Compound & Case & Method & Remark & O–Ga stretching force constant for the 2 nearest Ga atoms among the neighbors of O and of its initial site [eV/Å²] & Radial force constant for the 3rd shortest O–Ga contact (counting Ga atoms neighbouring O or its unrelaxed site) [eV/Å²] & O–Ga stretching force constant for the 4th nearest Ga among the neighbors of O and of its initial site [eV/Å²] \\
\hline
zinc-blende GaAs & oxygen substitutional on arsenic, q = -1, with off-site relaxation of the oxygen atom & GGA-PBEsol & from a small supercell, whose images affect the defect strongly; rough, as an atom is too loosely held to be harmonic & 6.6 & 3.8 & 0.2 \\